rev-vdW-DF2 predicts that AlH(CH<sub>3</sub>) adsorbed on the Al/Sc-terminated (111) surface of Al<sub>3</sub>Sc precovered with 2.5 Me-amd per nm² (2.03 nm² cell, Me-amd: N,N'-dimethylacetamidinate) has a shortest bond from adsorbate Al to surface Al of 2.67 Å, a shortest bond from adsorbate Al to surface Sc of 2.70 Å, a shortest bond from adsorbate H to surface Sc of 2.04 Å, a Al-C bond length within the adsorbate of 1.98 Å, a C-H bond length within the adsorbate of 1.10 Å and a Al-H bond length within the adsorbate of 1.69 Å. rev-vdW-DF2 predicts that Al(CH<sub>3</sub>CH(CH<sub>2</sub>)CH<sub>3</sub>)2Cl adsorbed at the Al termination of D0₂₃ ZrAl<sub>3</sub>(110) (remark: some starts fell apart, so it may be short-lived) has a shortest bond from adsorbate Al to surface Al of 2.69 Å, a shortest bond from adsorbate Al to surface Zr of 2.97 Å, a shortest bond from adsorbate C to surface Al of 2.25 Å, a shortest bond from adsorbate Cl to surface Al of 2.37 Å, a longest Al-C bond length within the adsorbate of 2.23 Å and a longest C-C bond length within the adsorbate of 1.55 Å. rev-vdW-DF2 predicts that Al(CH<sub>2</sub>CHCH<sub>2</sub>) adsorbate on NiAl(100), Al-terminated (remark: some starts fell apart, so it may be short-lived) has a shortest bond from adsorbate Al to surface Al of 2.62 Å, a shortest bond from adsorbate C to surface Al of 2.04 Å, a Al-C bond length within the adsorbate of 2.37 Å, a longest C-H bond length within the adsorbate of 1.13 Å and a C-C bond length within the adsorbate of 1.55 Å. rev-vdW-DF2 predicts that Al(dmap)Cl2 adsorbed on Al-terminated Ni2Al3(10-11) (dmap: 1-dimethylamino-2-propoxide) has a shortest bond from adsorbate Al to surface Al of 2.65 Å, a shortest bond from adsorbate O to surface Al of 1.89 Å, a shortest bond from adsorbate Cl to surface Al of 2.33 Å, a longest C-C bond length within the adsorbate of 1.53 Å, a Al-O bond length within the adsorbate of 1.91 Å and a C-O bond length within the adsorbate of 1.45 Å.